| crystal | space group | method | result |
|---|---|---|---|
| hexagonal tantalum nickel silicide TaNiSi | P-6m2 | r2SCAN | formation enthalpy -0.53 eV per atom |
| tetragonal gold silver silicide Au5AgSi | P4/mmm | PBEsol | bulk elastic modulus 152 GPa |